Computed values

Q: What does DFT-HSE06 give for monoclinic Sc₆PTe₅ (C2/m)?
A: The calculated bandgap energy is 0.0 eV.

Q: What does DFT-r2SCAN give for cubic AlWV₆ (Pm3̄)?
A: The E_form is -0.1 eV per atom.

Task: estimate the DFT-r2SCAN result for monoclinic ReMgEu₂O₆ (P2₁/c).
Answer: m(Eu) 6.42 μB and m(Re) 0.86 μB

Q: What does DFT-r2SCAN give for TiNbMn4 (R3m)?
A: The average QTAIM atomic volume of Ti is 10.9 Å^3, the average QTAIM atomic volume of Nb is 16.4 Å^3 and the average QTAIM atomic volume of Mn is 14.3 Å^3.

Q: What does DFT-r2SCAN give for rhombohedral LuLiSe₂ (R3̄m)?
A: The abs(CQ) for Lu is 26.6 MHz, the highest ν_NQR(Lu) is 5.69 MHz, the zz component of the Se electric-field-gradient tensor in its principal axis system is -0.35 ×10²¹ V/m² and the EFG asymmetry parameter η at the Se site is 0.00.

Task: estimate the DFT-r2SCAN result for tetragonal Cu₄La₂AsP₃ (P4̄m2).
Answer: abs(CQ) for As 108 MHz and highest ν_NQR(As) 54.0 MHz

Q: What does r2SCAN+rVV10 give for triclinic Ga₂HgLi₂Br₆ (P1̄)?
A: The average volume per atom is 32 Å^3/atom.

Q: What does r2SCAN+rVV10 give for orthorhombic Cs₄H₂BrF (Imma)?
A: The dNN(Cs–F) is 3.05 Å, the dNN(Cs–H) is 3.05 Å and the dNN(Cs–Br) is 3.44 Å.